First-principles data

With r2SCAN meta-GGA, we obtain for tetragonal Ba4ZnN [I4_1/a] a plasma frequency of 0.74 eV, a rms Fermi velocity of 2.25 ×10⁵ m/s, a resistivity times mean free path of 228 ×10⁻¹⁶ Ω m², a lowest plasma frequency of 0.31 eV, a highest plasma frequency of 0.87 eV and a resistivity times mean free path along best axis of 166 ×10⁻¹⁶ Ω m².
With r2SCAN+U+rVV10 shifted to the HSE06 gap, we obtain for monoclinic K2CoI4 [P2_1/m] a refractive index at long wavelengths of 1.85, an electronic permittivity of 3.44, a refractive index at 589 nm of 1.91, a birefringence at long wavelengths of 0.002, a birefringence at 589 nm of 0.005 and a Abbe number of 19.
Calculations on rhombohedral Cu2TeBr6 [R-3] with r2SCAN+rVV10 yield a distance to the next valence band of 0.00 eV.
Calculations on tetragonal V2RhAl2 [I4/mmm] with r2SCAN meta-GGA yield a nearest neighbours (V–V) of 2.42 Å and a nearest neighbours (Rh–Al) of 2.61 Å.
With r2SCAN+rVV10, we obtain for rhombohedral Cs2Ag2CdCl6 [R-3m] an energy of formation of -1.5 eV/atom.
Calculations on monoclinic potassium pyruvate [P2_1/c] with r2SCAN+rVV10 yield an energy of formation of -0.9 eV/atom.
With r2SCAN meta-GGA, we obtain for La5Cu5O13 [P4/m] a bulk over shear modulus of 2.30, a longitudinal sound speed of 5.92 km/s, a transverse sound speed of 3.11 km/s, a mean sound speed of 3.47 km/s, a Debye temperature of 450 K and a minimum lattice thermal conductivity of 1.3 W/(m K).
With r2SCAN meta-GGA, we obtain for cubic LuInF6 [Fm-3m] a nearest neighbours (In–F) of 2.07 Å and a nearest neighbours (Lu–F) of 2.13 Å.
With r2SCAN meta-GGA, we obtain for orthorhombic NiPt3Sn [Pnma] a net moment of 0.2 μB/atom.
With r2SCAN meta-GGA, we obtain for cubic BaPdIn [P2_13] a calculated band gap of 0.0 eV.
With r2SCAN+rVV10, we obtain for rhombohedral Tl4Ce3YS8 [R-3m] an energy above hull of 4 meV/atom, a cohesive energy of 4.90 eV/atom, a density of 5.97 g/cm³ and a formation energy with spin-orbit coupling of -1.647 eV/atom.
With r2SCAN meta-GGA, we obtain for tetragonal La2Pd3ZnAl4 [P-4m2] a calculated band gap of 0.0 eV.
Calculations on orthorhombic La3Zn9Ga2 [Immm] with r2SCAN meta-GGA yield a shear modulus of 30.0 GPa, a Young's modulus of 78.8 GPa, a Poisson ratio of 0.31, a density of 6.92 g/cm³, a hydrostatic bulk modulus of 69.5 GPa and a universal anisotropy index of 1.7.
With r2SCAN meta-GGA, we obtain for La3Ga2Ge2 [C2/m] a states at the Fermi level of 0.53 per eV per atom.
With r2SCAN meta-GGA, we obtain for Cs2TlSc3F12 [R-3m] an electrons per atom (filled shells, Sc 3d) of 1.0, a band centre from the valence band top (filled shells, Sc 3d) of -3.70 eV, an electrons per atom (filled shells, F 2p) of 5.6 and a band centre from the valence band top (filled shells, F 2p) of -2.84 eV.
With HSE06 hybrid DFT, we obtain for rhombohedral Ba4HfS6 [R-3c] a calculated band gap of 3.0 eV.